a-InGaZnO (In:Ga:Zn = 3:2:1), O atom (bonded to 3 In and 1 Ga; 2.83 Å from the defect) at an O vacancy holding one H (charge +1; as H on metal; the missing O was bonded to 2 In and 1 Ga; nearest metals Ga at 1.8 Å, In at 2.2 Å, In at 2.3 Å, In at 3.6 Å and Ga at 3.7 Å) by r2SCAN (remark: such values missed their lab check; a learned potential made the glass) -> C_Q (e²qQ/h) of ¹⁷O -2.45 MHz, asymmetry parameter of the nuclear quadrupole interaction 0.89
amorphous In-Ga oxide (In:Ga = 1:5), O atom (bonded to 3 Ga; 3.65 Å from the defect) at an O vacancy (charge 0; the missing O was bonded to 1 In and 2 Ga; nearest metals Ga at 1.6 Å, Ga at 2.1 Å, In at 2.2 Å, Ga at 3.0 Å and Ga at 3.3 Å) by LAK on r2SCAN geometries (remark: such values missed their lab check; a learned potential made the glass) -> C_Q (e²qQ/h) of ¹⁷O 4.34 MHz
amorphous Ga-Zn oxide (Ga:Zn = 2:1), O atom (bonded to 2 Ga and 2 Zn; 3.28 Å from the defect) at interstitial H (charge +1; as a hydroxyl; nearest metals Ga at 2.4 Å, Zn at 2.5 Å, Ga at 2.5 Å, Ga at 2.6 Å and Zn at 3.3 Å) by HSE06 on r2SCAN geometries (remark: such values missed their lab check; a learned potential made the glass) -> C_Q (e²qQ/h) of ¹⁷O -4.12 MHz
a-InGaZnO (In:Ga:Zn = 1:4:1), O atom (bonded to 3 Ga and 1 Zn; 2.89 Å from the defect) at an O vacancy (charge +2; the missing O was bonded to 1 In, 2 Ga and 1 Zn; nearest metals In at 2.4 Å, Ga at 2.5 Å, Zn at 2.7 Å, Ga at 2.8 Å and Zn at 3.2 Å) by HSE06 on r2SCAN geometries (remark: such values missed their lab check; a learned potential made the glass; includes a lasting rearrangement of the glass) -> C_Q (e²qQ/h) of ¹⁷O -3.33 MHz
amorphous Ga-Zn oxide (Ga:Zn = 5:1), O atom (bonded to 3 Ga; 3.75 Å from the defect) at an O vacancy with one H 2.0 Å away (charge -1; as H on metal; the missing O was bonded to 3 Ga; the metals nearest to the vacant site are Ga at 1.2 Å, Ga at 1.5 Å, Ga at 2.9 Å, Ga at 3.3 Å and Ga at 3.5 Å) by HSE06 on r2SCAN geometries (remark: such values missed their lab check; a learned potential made the glass; metals trap two of the electrons; includes a lasting rearrangement of the glass) -> C_Q (e²qQ/h) of ¹⁷O 4.62 MHz
amorphous Ga-Zn oxide (Ga:Zn = 1:1), O atom (bonded to 3 Ga; 2.69 Å from the defect) at an O vacancy with one H 2.5 Å away (charge -1; as H on metal; the missing O was bonded to 1 Ga and 2 Zn; the metals nearest to the vacant site are Ga at 1.6 Å, Zn at 1.7 Å, Zn at 2.2 Å, Ga at 2.9 Å and Ga at 3.3 Å) by r2SCAN (remark: such values missed their lab check; a learned potential made the glass; metals trap two of the electrons) -> C_Q (e²qQ/h) of ¹⁷O 4.71 MHz, asymmetry parameter of the nuclear quadrupole interaction 0.85
a-InGaZnO (In:Ga:Zn = 2:3:1), O atom (bonded to 2 In and 1 Ga; 3.09 Å from the defect) at an O vacancy with one H 2.9 Å away (charge -1; as H on metal; the missing O was bonded to 2 In and 2 Ga; the metals nearest to the vacant site are Zn at 0.9 Å, In at 2.2 Å, In at 2.4 Å, Ga at 2.6 Å and Zn at 3.4 Å) by r2SCAN (remark: such values missed their lab check; a learned potential made the glass; metals trap two of the electrons, and in HSE06 such forms are almost never as stable as charge +1) -> C_Q (e²qQ/h) of ¹⁷O 4.93 MHz, asymmetry parameter of the nuclear quadrupole interaction 0.61
a-In-Zn-O (cation ratio In:Zn = 2:1), O atom (bonded to 4 In; 3.15 Å from the defect) at an O vacancy (charge +2; the missing O was bonded to 4 In and 1 Zn; nearest metals Zn at 2.3 Å, In at 2.4 Å, In at 2.4 Å, In at 2.5 Å and In at 2.8 Å) by HSE06 on r2SCAN geometries (remark: such values missed their lab check; a learned potential made the glass; includes a lasting rearrangement of the glass) -> C_Q (e²qQ/h) of ¹⁷O 2.66 MHz
a-In-Zn-O (cation ratio In:Zn = 1:5), O atom (bonded to 2 In and 2 Zn; 3.68 Å from the defect) at an O vacancy holding one H (charge -1; as H on metal; the missing O was bonded to 1 In and 3 Zn; nearest metals Zn at 1.9 Å, Zn at 2.0 Å, Zn at 2.1 Å, In at 2.6 Å and Zn at 3.1 Å) by HSE06 on r2SCAN geometries (remark: such values missed their lab check; a learned potential made the glass; metals trap two of the electrons, and in HSE06 such forms are almost never as stable as charge +1) -> C_Q (e²qQ/h) of ¹⁷O -1.99 MHz
a-In-Zn-O (cation ratio In:Zn = 1:2), O atom (bonded to 1 In and 3 Zn; 3.66 Å from the defect) at an O vacancy (charge +2; the missing O was bonded to 2 In and 2 Zn; nearest metals Zn at 2.2 Å, In at 2.5 Å, Zn at 2.6 Å, In at 2.6 Å and Zn at 3.3 Å) by LAK on r2SCAN geometries (remark: such values missed their lab check; a learned potential made the glass) -> C_Q (e²qQ/h) of ¹⁷O 1.76 MHz
a-InGaZnO (In:Ga:Zn = 1:3:6), O atom (bonded to 1 In, 1 Ga and 2 Zn; 2.51 Å from the defect) at an O vacancy holding one H (charge -1; as H on metal; the missing O was bonded to 1 In, 1 Ga and 2 Zn; nearest metals Zn at 1.6 Å, Zn at 1.8 Å, Ga at 2.2 Å, In at 2.3 Å and Zn at 2.6 Å) by r2SCAN (remark: such values missed their lab check; a learned potential made the glass; it may ionize in a larger cell; metals trap two of the electrons, and in HSE06 such forms are almost never as stable as charge +1) -> C_Q (e²qQ/h) of ¹⁷O 2.83 MHz, asymmetry parameter of the nuclear quadrupole interaction 0.54
a-InGaZnO (In:Ga:Zn = 2:1:2), O atom (bonded to 1 In and 2 Zn at 1.93 to 2.10 Å), defect-free, quenched sample 7 by r2SCAN (remark: such values missed their lab check; a learned potential made the glass) -> C_Q (e²qQ/h) of ¹⁷O -1.53 MHz, asymmetry parameter of the nuclear quadrupole interaction 0.52
amorphous In-Ga-Zn oxide (In:Ga:Zn = 3:1:1), O atom (bonded to 3 In and 1 Zn; 3.27 Å from the defect) at interstitial H (charge -1; as a hydroxyl; nearest metals In at 2.6 Å, Zn at 2.8 Å, In at 2.8 Å, In at 2.9 Å and In at 3.0 Å) by r2SCAN (remark: such values missed their lab check; a learned potential made the glass; it may ionize in a larger cell; metals trap two of the electrons, and in HSE06 such forms are almost never as stable as charge +1; includes a lasting rearrangement of the glass) -> C_Q (e²qQ/h) of ¹⁷O -2.11 MHz, asymmetry parameter of the nuclear quadrupole interaction 0.38
a-InGaZnO (In:Ga:Zn = 5:1:6), O atom (bonded to 2 In and 2 Zn; 3.36 Å from the defect) at an O vacancy (charge 0; the missing O was bonded to 4 Zn; nearest metals Zn at 1.5 Å, Zn at 1.6 Å, Zn at 1.7 Å, Zn at 2.9 Å and Zn at 3.2 Å) by r2SCAN (remark: such values missed their lab check; a learned potential made the glass) -> C_Q (e²qQ/h) of ¹⁷O 5.45 MHz, asymmetry parameter of the nuclear quadrupole interaction 0.30
a-InGaZnO (In:Ga:Zn = 1:2:1), O atom (bonded to 2 In and 1 Ga; 2.93 Å from the defect) at interstitial H (charge -1; as H on metal; nearest metals Ga at 1.5 Å, Ga at 2.6 Å, Ga at 2.8 Å, Ga at 3.4 Å and Zn at 3.4 Å) by HSE06 on r2SCAN geometries (remark: such values missed their lab check; a learned potential made the glass; usually not the lowest form at this charge; includes a lasting rearrangement of the glass; the sign means little, as η is near 1) -> C_Q (e²qQ/h) of ¹⁷O 4.37 MHz